Calculated properties

With rVV10, we obtain for NbMn2 (P63/mmc) a μ_spin(Nb) of 0.01 μB and a μ_spin(Mn) of 0.82 μB.
With DFT-PBE, we obtain for cubic Laves phase NbCo2 a μ_spin(Nb) of 0.03 μB and a μ_spin(Co) of 0.22 μB.
Calculations on A15 Nb3Al (Pm-3n) with vdW-DF2 yield a μ_spin(Nb) of 0.00 μB.
Calculations on lacunar spinel GaNb4S8 with DFT-PBEsol yield a μ_spin(Nb) of 0.00 μB.
With r2SCANh, we obtain for C15 NbCr2 a μ_spin(Nb) of 0.01 μB and a μ_spin(Cr) of 0.11 μB.
Calculations on Nb3Au (Pm-3n) with SCAN yield a μ_spin(Nb) of 0.13 μB.
With revTPSS, we obtain for Co3 Nb1 (P6_3mc, No. 186) a μ_spin(Nb) of 0.26 μB and a μ_spin(Co) of 1.46 μB.